{"formula": "SnCdS2", "sg": "P-3m1", "case": "using the SnHgS2 cell parameters", "xc": "r2SCAN meta-GGA", "remark": "without LO-TO splitting", "top optical phonon [cm⁻¹]": 336}